{"formula": "HfVSe4", "sg": "P21/c", "case": "(001) surface, 8.9 Å film", "xc": "r²SCAN", "remark": "doubtful: it includes the strain energy of another functional's geometry", "surface formation energy [J/m2]": 0.6}
{"formula": "Co3Fe", "sg": "Pm-3m", "xc": "GGA-PBEsol", "near-Fermi-level density of states (DOS, window half-width ≈ 0.4 eV) [states/eV per atom]": 1.188, "spin polarization P close to the Fermi level [%]": -38.70, "largest local spin magnetic moment μ_spin [μB]": 2.512}